Computed values

Li5CaF7 (space group Cmcm)
functional: DFT (r2SCAN)
density: 2.89 g/cm³
energy above competing phases: 48 meV/atom
cohesive energy: 4.61 eV/atom

RuNb₂O₅ (space group P-1)
functional: DFT (r2SCAN)
magnetic moment: 0.00 μB/atom

BaMnCrO₆ (space group P2₁/m)
functional: r2SCAN+U
volume: 15.2 Å³/atom

Ta₄SnAs₅ (space group Cm)
functional: r2SCAN+rVV10
density: 11.04 g/cm³
energy above competing phases: 75 meV/atom
cohesive energy: 5.70 eV/atom
states at Fermi level: 0.22 per eV per atom

LiFe₃Ni₃P₄ (space group P-6m2)
functional: DFT (r2SCAN)
density: 6.04 g/cm³
energy above competing phases: 5 meV/atom
cohesive energy: 4.43 eV/atom
states at Fermi level: 0.46 per eV per atom

Cu₃PdSbSe₅ (space group P2₁2₁2₁)
functional: r2SCAN+rVV10
magnetic moment: 0.00 μB/atom

Ru2VO5 (space group P2/c)
functional: r2SCAN+U
density: 6.54 g/cm³
energy above competing phases: 90 meV/atom
states at Fermi level: 0.27 per eV per atom

Mn₁₃Pd₇Ga (space group Imm2)
functional: DFT (r2SCAN)
formation energy: -0.37 eV/atom

YFe₂GeC (space group Cmcm)
functional: DFT (r2SCAN)
largest atomic moment: 1.99 μB
magnetisation: 0.00 T
size of the spin polarisation at Fermi level: 0.00 %
lead of parallel spins over the best other order: -183 meV per magnetic atom

Ru₂P₂Se (space group P2₁/c)
functional: r2SCAN+rVV10
formation energy: -0.56 eV/atom

LaTiVO₆ (space group P-1), spin-unpolarized
functional: DFT (r2SCAN)
density: 4.37 g/cm³
cohesive energy: 6.57 eV/atom

ZrNbFe₂Ru₂Sn₂ (space group P-4m2)
functional: r2SCAN+rVV10
density: 9.65 g/cm³
energy above competing phases: 118 meV/atom
cohesive energy: 5.64 eV/atom
states at Fermi level: 0.51 per eV per atom